Computed values

Task: estimate the PBE0-D3(BJ)//ωB97X-D3(BJ) result for the reaction PCl$_5$(g) + e⁻ → PCl$_4$⁺(g) + Cl⁻(g) + e⁻ (remark: not checked against measurements).
Answer: 0 K thermochemical limit for the reaction 5.75 eV

Task: estimate the ωB97M-V//ωB97X-D3(BJ) result for ion-pair production of [B(OH)$_2$]⁺ and [B(OH)$_2$]⁻ from B$_2$(OH)$_4$ by electron impact in the gas phase (parent molecule: tetrahydroxydiboron) (remark: not checked against measurements).
Answer: 0 K thermochemical limit for the reaction 10.54 eV

Q: What does CCSD(T)//ωB97X-D3(BJ) give for the gas-phase dissociative ionization e⁻ + AlCl(NEtMe) → Al(NEtMe)⁺ + Cl + 2 e⁻ (remark: not checked against measurements)?
A: The 0 K thermochemical limit for the reaction is 11.11 eV.

Q: What does ωB97M-V//ωB97X-D3(BJ) give for the gas-phase dissociative electron attachment e⁻ + ZrCpMe3 → ZrCpMe2 + CH3⁻ (remark: not checked against measurements)?
A: The 0 K thermochemical limit for the reaction is 3.04 eV.

Q: What does B2GP-PLYP-D3(BJ)//ωB97X-D3(BJ) give for the gas-phase ion-pair formation e⁻ + Y(OMe)2 → Y(OMe)⁺ + OCH3⁻ + e⁻ (remark: not checked against measurements)?
A: The 0 K thermochemical limit for the reaction is 8.87 eV.

Task: estimate the ωB97M-V//ωB97X-D3(BJ) result for the MoCl$_3$Br⁺ + Cl + 2e⁻ channel in electron ionization of gaseous MoCl$_4$Br (remark: not checked against measurements).
Answer: 0 K thermochemical limit for the reaction 10.56 eV

Q: What does r2SCAN-D4//ωB97X-D3(BJ) give for dissociative ionization of gaseous FeI(CO)$_2$ to FeI(CO)⁺ + CO + 2e⁻ by electron impact (remark: not checked against measurements)?
A: The 0 K thermochemical limit for the reaction is 9.51 eV.

Task: estimate the r2SCAN-D4//ωB97X-D3(BJ) result for the gas-phase dissociative ionization e⁻ + Si(SiH3)F3 → SiF3 + SiH3⁺ + 2 e⁻ (remark: not checked against measurements).
Answer: 0 K thermochemical limit for the reaction 11.62 eV

Task: estimate the ωB97M-V//ωB97X-D3(BJ) result for the gas-phase dissociative ionization e⁻ + GaH2(SMe) → GaH2 + SMe⁺ + 2 e⁻ (remark: not checked against measurements).
Answer: 0 K thermochemical limit for the reaction 12.71 eV

Task: estimate the B2GP-PLYP-D3(BJ)//ωB97X-D3(BJ) result for the gas-phase ion-pair formation e⁻ + Ru(CO)(CNMe) → Ru(CO)⁺ + CNMe⁻ (as loosely held pieces) + e⁻ (CNMe: methyl isocyanide) (remark: not checked against measurements; a ground state's spin is unsure).
Answer: 0 K thermochemical limit for the reaction 10.02 eV

Q: What does PBE0-D3(BJ)//ωB97X-D3(BJ) give for the gas-phase dissociative electron attachment e⁻ + TeO(OH)2 → TeO(OH)⁻ + OH (remark: not checked against measurements)?
A: The 0 K thermochemical limit for the reaction is 1.47 eV.

Q: What does B2GP-PLYP-D3(BJ)//ωB97X-D3(BJ) give for the ionizing collision of an electron with a free CH$_3$Cl molecule producing CH$_3$ + Cl⁺ + 2e (remark: this method's mean absolute error is over its lab check's limit)?
A: The 0 K thermochemical limit for the reaction is 16.32 eV.

Task: estimate the PBE0-D3(BJ)//ωB97X-D3(BJ) result for the gas-phase dissociative ionization e⁻ + C2F5Cl → CF3CFCl⁺ + F + 2 e⁻ (parent molecule: chloropentafluoroethane).
Answer: 0 K thermochemical limit for the reaction 13.78 eV

Task: estimate the r2SCAN-D4//ωB97X-D3(BJ) result for dissociative electron capture by SiCl(OH)$_3$ in the gas phase giving SiCl(OH)$_2$ + OH⁻ (remark: not checked against measurements).
Answer: 0 K thermochemical limit for the reaction 3.89 eV

Q: What does PBE0-D3(BJ)//ωB97X-D3(BJ) give for electron-attachment-induced NH$_3$ loss from gas-phase AuCl(NH$_3$) giving AuCl⁻ (remark: not checked against measurements)?
A: The 0 K thermochemical limit for the reaction is -0.13 eV.

Task: estimate the CCSD(T)//ωB97X-D3(BJ) result for the gas-phase dissociative electron attachment e⁻ + SnH3(SMe) → SnH3 + SMe⁻ (remark: not checked against measurements).
Answer: 0 K thermochemical limit for the reaction 1.11 eV

Task: estimate the r2SCAN-D4//ωB97X-D3(BJ) result for the gas-phase dissociative electron attachment e⁻ + BCl3(PMe3) → BCl2(PMe3) + Cl⁻ (remark: not checked against measurements).
Answer: 0 K thermochemical limit for the reaction 0.91 eV

Q: What does PBE0-D3(BJ)//ωB97X-D3(BJ) give for the gas-phase ion-pair formation e⁻ + MoEtCl4 → MoEtCl3⁺ (rearranged) + Cl⁻ + e⁻ (remark: not checked against measurements)?
A: The 0 K thermochemical limit for the reaction is 6.74 eV.

Task: estimate the r2SCAN-D4//ωB97X-D3(BJ) result for the Rh(CO)$_2$ + H⁻ channel of DEA to gaseous RhH(CO)$_2$ (remark: not checked against measurements).
Answer: 0 K thermochemical limit for the reaction 2.19 eV

Q: What does r2SCAN-D4//ωB97X-D3(BJ) give for the gas-phase dissociative electron attachment e⁻ + AlH2Ph → AlHPh + H⁻ (remark: not checked against measurements)?
A: The 0 K thermochemical limit for the reaction is 2.78 eV.

Task: estimate the PBE0-D3(BJ)//ωB97X-D3(BJ) result for the gas-phase dissociative ionization e⁻ + Hf(NMe2)(OMe) → Hf(NMe2) + OCH3⁺ (rearranged) + 2 e⁻ (remark: not checked against measurements).
Answer: 0 K thermochemical limit for the reaction 12.32 eV

Task: estimate the r2SCAN-D4//ωB97X-D3(BJ) result for the dissociative (e,2e) ionization of gas-phase FeH$_2$(CO) to CO⁺ and neutral FeH$_2$ (remark: not checked against measurements; a ground state's spin is unsure).
Answer: 0 K thermochemical limit for the reaction 14.75 eV

Task: estimate the ωB97M-V//ωB97X-D3(BJ) result for the electron-impact fragmentation of AlCl2(OSiH3) gas into the cation AlCl(OSiH3)⁺ and the atomic anion Cl⁻ (remark: not checked against measurements).
Answer: 0 K thermochemical limit for the reaction 8.85 eV

Task: estimate the CCSD(T)//ωB97X-D3(BJ) result for the ionizing collision of an electron with a free GaH$_3$ molecule producing GaH$_2$ + H⁺ + 2e (remark: not checked against measurements).
Answer: 0 K thermochemical limit for the reaction 17.04 eV